Simulation summary

r²SCAN gives tetragonal lithium metaborate a largest principal effective mass of holes of 2.015 m0 and an energy separation to the next band at the valence band maximum of 0.28 eV.

r²SCAN+rVV10 predicts that delafossite copper scandium oxide (space group R3̄m) has a ground-state exciton binding energy including lattice screening of 0.0930 eV, a radius of the lowest excitonic state with phonon screening of 6.7 Å, a relative decrease in lowest-exciton binding energy from ionic screening of 58 % and a phonon energy ħω below which 90% of the lattice screening arises of 90 meV.

r²SCAN gives TlHo (space group Pm3̄m) (remark: 4f moments left out) a magnetic moment per atom of 0.00 μB per atom.

r²SCAN, from the optical spectrum predicts that ordered LiIn₀.₅Ga₀.₅ (space group F4̄3m) has an intraband plasma energy ħω_p of 2.73 eV.

r²SCAN+rVV10 predicts that AlLiK₂As₂ (space group Pmmn) has a magnetic moment per atom of 0.00 μB per atom.

r²SCAN+rVV10 gives AcI3 (space group P63/m) a magnetic moment per atom of 0.00 μB per atom.

r²SCAN+rVV10 predicts that NbKO₂F (space group P4/mmm) has a photon-energy span of the optically clear window above the lowest-lying plasmon mode of 1.78 eV, a width of the photon-energy interval showing hyperbolic behaviour of 0.97 eV, a metric chroma (C*) of 81, a lightness L* of 59, an a* of 36 and a b* value of 73.

r²SCAN+rVV10 gives BaGe₂Te₂F₂ (space group R3m) a calculated smallest direct band-gap energy Eg,dir of 0.78 eV.

an optimally tuned hybrid with spin-orbit coupling gives K₂PdO₆H₆ (space group R3̄) a calculated energy band gap of 4.97 eV.

In the lab, BaTiO3 (P4mm) shows an electronic permittivity of 5.76 (square of refractive index). r²SCAN predicts that rhombohedral barium titanate (space group R3m) has an ion-clamped dielectric constant of 5.25, a lowest zone-centre optical mode frequency of 170 1/cm and a highest zone-centre vibrational frequency including the LO shift of 708 1/cm.

derived from HSE06 and from r²SCAN's bands fitted to HSE06's (with spin-orbit coupling) gives MgLi₆O₄ (space group R3̄m) (temperature: 300, bands: hse06, carriers: holes, doping: 19) a calculated Eg (with SOC) of 6.87 eV.

r²SCAN+rVV10 gives Sr₂CN₂F₂ (space group P3̄m1) an εs of 6.5.

HSE predicts that spinel germanium nitride has a calculated energy band gap of 3.44 eV.

r²SCAN gives Na2PdAs2 (space group Cmcm) a magnetic moment per atom of 0.00 μB per atom.

r²SCAN+rVV10 predicts that BiYSe (space group P4/nmm) (wavelength: 633, thickness: 10) has a smallest principal plasma frequency ħω_p of 0.55 eV, a spectral reflectance at 633 nm of 33 %, a localised surface plasmon Q factor (−ε1/ε2) for 633 nm light of 0.00, a lightness L* of 68, an a* of -7 and a b* value of 2.

r²SCAN predicts that TlAg₂Sr (space group Imma) has a density of 8.08 g/cm^3, a ΔE vs. competing phases of 92 meV atom⁻¹, a cohesive energy per atom of 2.61 eV/atom and a DOS at the Fermi level of 0.53 per eV per atom.